MEAM (force field) predicts that VPd₇ (I4/mmm, no. 139) (+1% biaxial strain in the (110) plane) has a cell volume per atom of 14.7 Å3/atom.
DFT (r2SCAN) predicts that Sr₃TiGeO₇ (I4mm, no. 107) (on the lattice of Sr3TiSnO7) has a me* of 0.70 m₀.
DFT (r2SCAN) gives AgZnIn₂ (R3̄m, no. 166) (-2.4% biaxial strain in the (0001) plane) an out-of-plane strain ε⊥ for the (0001) orientation of 1.910 %.
rev-vdW-DF2 predicts that In₇GaSe₄S₄ (P3m1, no. 156) (+1.5% biaxial strain in the (0001) plane) has a strain energy Es of 2.912 meV/atom and a mean in-plane stress σ∥ (positive = tensile) of 1.133 GPa.
DFT (LDA) predicts that Ti8CoIr (P21/m) has a density of states within about 0.4 eV of the Fermi energy of 1.325 states/eV per atom.
DFT-PBEsol gives PbCd₃Se₂S₂ (P1, no. 1) (P1 order with 68% unlike pairs) a directionally averaged hole effective mass (harmonic mean) of 0.784 m₀ and an energy measured from that of the Cm ordering with an unlike-pair fraction of 64% of 6.646 meV/atom.
PET-OMat-S (machine-learned potential) predicts that Zn3Cd5Se4Te4 (Cm) has a polycrystalline shear modulus in the Voigt-Reuss-Hill approximation of 16.20 GPa, a VRH Young's modulus of 42.96 GPa, a ν (Hill average) of 0.326, a polycrystalline longitudinal elastic wave velocity vl of 3.413 km/s, an isotropic aggregate VS of 1.734 km/s and an elastic-constant Debye temperature TD of 185.2 K.
DFT (LDA) gives Mg₂CdHgSe₄ (I4̄2m, no. 121) a ΔEf of -0.81 eV per atom.
DFT (r2SCAN) predicts that Pb₂Cd₂SnSe₅ (R3̄m, no. 166) (R-3m order with 25% unlike pairs) has an energy measured from that of the R3̄m ordering with an unlike-pair fraction of 0% of -3.839 meV/atom.
hybrid DFT (HSE06) gives ZnIn2GeO6 (R3) (-1.6% uniaxial strain along [0001]) a computed direct band gap of 3.422 eV, a strain energy Es of 1.840 meV/atom and a σ_uniaxial (tensile > 0) of -2.965 GPa.
PET-MAD-S 1.6 (machine-learned potential) gives NbRu4Al3 (Cmmm) (+0.8% biaxial strain in the (100) plane) a cell volume per atom of 14.1 Å3/atom.
PBEsol+D3(BJ) gives C₅H₆N₂O₄ (P1̄, no. 2) (at 6 GPa) (remark: doubtful) a directionally averaged hole effective mass (harmonic mean) of 7.594 m₀.
PBEsol+DMFT predicts that LuCoNiAs₂ (P4/nmm, no. 129) has a highest long-lived on-site d-electron moment in the paramagnetic (PM) phase of 0.109 μB, a largest equal-time local magnetic moment of any d shell of 1.343 μB and a mass enhancement factor of 1.236.
CAM-B3LYP predicts that CsVAs₂O₇ (C2, no. 5) has a maximum atom-resolved spin moment of 1.861 μB.
SevenNet-0+D3(BJ) (machine-learned potential) predicts that Cd3Zn2Se5 (Imm2) has a ΔEf of -0.60 eV per atom.
rVV10 predicts that C₁₀H₁₂N₂O₈S₂ (P1̄, no. 2) (-2% biaxial strain in the (001) plane) (remark: doubtful) has a me* of 3.84 m₀.